(2 2 -1)-oriented PbMg16Ti7O32 surface (space group #5) by r2SCAN meta-GGA => surface energy 1.21 J/m²
(1 1 1)-oriented Pd6Ag2S surface (space group #225) by the study of adsorption in HSE06 (starting from r2SCAN's structures) => adsorption energy of H by HSE06 -0.84 eV
(10-11)-oriented WC-type molybdenum phosphide surface by RPBE => adsorption energy of N by RPBE -0.23 eV
Sc2Zr3N4 (space group C2/m), (103) surface by r2SCAN meta-GGA => work function 2.68 eV
(0001)-oriented C14 HfAl2 surface by r2SCAN meta-GGA => adsorption energy of whole H2O in r2SCAN -1.10 eV
Ag4Cd8Pb (space group #139) by r2SCAN meta-GGA => calculated band gap 0.00 eV
PdAu (space group I41/amd), (111) surface by r2SCAN meta-GGA => surface energy 1.42 J/m²
Cr47FeC48 (space group #189) by r2SCAN meta-GGA => magnetic moment 0.00 μB per atom
tetradymite-type Sb2Te2Se (space group #166) by rev-vdW-DF2 => formation energy -0.18 eV per atom
SrNb2O4 (space group #57), La_Sr by the study of a defect (r2SCAN, against HSE06's band edges) => defect's formation energy in mid-gap, under the growth that favours it 0.95 eV
Y3PdSn3 (space group #12) by r2SCAN meta-GGA => magnetic moment 0.00 μB per atom
HfNiSi2 (space group P4/nmm) by r2SCAN meta-GGA => formation energy -0.62 eV per atom